First-principles data

With r²SCAN, we obtain for intermetallic Li4Mg3Bi (Im-3m) (remark: doubtful: the cell and its end members may not have kept one structure) an energy of mixing from LiBi and LiMg in the P4/mmm structure of -63.55 meV/atom.
Calculations on Li2MgBi (P4/mmm) with WC (remark: doubtful: it includes the strain energy of another functional's geometry) yield an energy of mixing from LiBi and LiMg in the P4/mmm structure of -139.4 meV/atom.